Computed values

| Formula | Method | Remark | Result |
|---|---|---|---|
| amorphous Sn0.51Ge0.29W0.2O2.2 | r2SCAN with HSE06's shift | a learned potential made the glass | calculated Tauc optical gap 3.62 eV; RI at 633 nm 1.946 |
| amorphous Zr0.58Bi0.31Ti0.11O1.845 | r2SCAN with HSE06's shift | a learned potential made the glass | calculated Tauc optical gap 3.78 eV; RI at 633 nm 2.325 |
| amorphous Ge47Sb23Se30 | r2SCAN with HSE06's shift | a learned potential made the glass; this method failed a lab check: Tauc gap, between like materials | calculated Tauc optical gap 0.312 eV |
| amorphous Ti42Nb32Bi26 oxide | r2SCAN with HSE06's shift | a learned potential made the glass | calculated Tauc optical gap 3.79 eV; RI at 633 nm 2.370 |
| amorphous Si0.65B0.35OxNy (N/(N+O) = 0.5) | r2SCAN with HSE06's shift | a learned potential made the glass | calculated Tauc optical gap 4.97 eV; RI at 633 nm 1.718 |
| amorphous Si0.48Al0.27Ca0.25O1.615 | r2SCAN with HSE06's shift | a learned potential made the glass | calculated Tauc optical gap 6.53 eV; RI at 633 nm 1.576 |
| amorphous Ta0.51Ti0.32Hf0.17O2.255 | r2SCAN with HSE06's shift | a learned potential made the glass | calculated Tauc optical gap 4.35 eV; RI at 633 nm 2.169 |
| amorphous Ge50Ga20S30 | r2SCAN with HSE06's shift | a learned potential made the glass; this method failed a lab check: Tauc gap, between like materials | calculated Tauc optical gap 0.740 eV |